DFT results

formula  case  theory  remark  energy relative to the polar o-phase (Pca2_1) [meV per formula unit]
ZrO₂:Mn (3.12 cat%) in the monoclinic P21/c phase with compensating V_O on 1.56% of sites  zero external stress, random alloy modelled by one Zr₃₁MnO₆₃ SQS  r²SCAN+rVV10  not checked against measurements  -30.2